First-principles data

[SevenNet-0 (machine-learned potential)] LiUN₂ (lithium uranium nitride) (I4₁/amd, tetragonal), O_{N}, substituted fraction x = 1/16: substitution energy E_sub = -2.49 eV
[DFT-r2SCAN] Sc₈CAs₃S₃ (R3̄m, rhombohedral), Si_{As}, substituted fraction x = 1/6: DOS within ~0.4 eV of EF = 0.499 states/eV per atom
[DFT-PBEsol] MgMnAu2 (P4/mmm), Re substituting for Mn, 1 in 8 (remark: doubtful): DOS within ~0.4 eV of EF = 0.481 states/eV per atom, spin polarization P close to the Fermi level = -18.69 %, net spin magnetisation per cell = 26.86 Bohr magnetons, largest on-site spin moment = 3.884 Bohr magnetons
[SevenNet-0 (machine-learned potential)] MoNiCu (P-6m2), (11-20) surface, 4.1 Å film: surface energy γ = 1.70 J m-2
[DFT-HSE06] SrZn₂Al₅ intermetallic (Immm, orthorhombic), (100) face, thickness t = 10.4 Å: DOS within ~0.2 eV of EF = 0.306 states/eV per atom
[DFT-r2SCAN] SnGe3 (C2), (100) surface, 16.7 Å film, hydrogen-capped: surface formation energy with respect to the bulk and H₂ molecules = 0.364 J m-2
[HISS] V₃Mo₂Pd intermetallic (P4/mmm, tetragonal), neutral Vac_{Pd}, 24-site supercell: DOS within ~0.4 eV of EF = 0.539 states/eV per atom
[DFT-r2SCAN] MgTiTa₂O₈ (magnesium titanium tantalum oxide) (C2, monoclinic), Nb_{Ti}, substituted fraction x = 1/4 (remark: doubtful: differences from other cells or methods may come from unequal k-meshes, smearings or other settings): largest on-site spin moment = 0.480 Bohr magnetons
[DFT-HSE06] MgNi3 (P63/mmc), (0001) surface, 6.2 Å film: calculated Eg = 0.00 eV
[HSE12] Sc2TiSnN (P4/mmm), V substituting for Sc, 1 in 12: DOS within ~0.4 eV of EF = 0.357 states/eV per atom, spin polarization P close to the Fermi level = -2.08 %, net spin magnetisation per cell = 8.682 Bohr magnetons, largest on-site spin moment = 2.203 Bohr magnetons
[DFT-PBEsol] LiBa2ReN4 (P21/m), W substituting for Re, 25% W: net spin magnetisation per cell = 1 Bohr magnetons, largest on-site spin moment = 0.317 Bohr magnetons
[DFT-r2SCAN] Ti₆C₃O₂ (C2/m, monoclinic): unit cell dimension a = 5.264 angstrom, b-axis lattice constant = 9.108 angstrom, c = 5.248 angstrom, ρ = 4.976 g/cm3, average nearest-neighbor distance ⟨dNN⟩ = 2.076 angstrom, lattice angle β of the conventional cell = 109.5 °
[HSE06+D3(BJ)] Sn₂SSe₃ (P3m1, trigonal), In_{Sn} (site 1 of 4), substituted fraction x = 1/12 (remark: doubtful: it includes the strain energy of another functional's geometry): substitution energy E_sub = 0.74 eV
[vdW-DF3-opt1] Ge2Si2C (Cm): DOS within ~0.2 eV of EF = 0.049 states/eV per atom
[GAM] SrPt₂Zn₄ intermetallic (P4₂/mnm, tetragonal), (100) face, thickness t = 11.5 Å: workfunction = 3.88 eV
[CHGNet 0.3.0 (machine-learned potential)] MnSb2 (Pa-3), (111) surface, 11.2 Å film: surface energy γ = 0.38 J m-2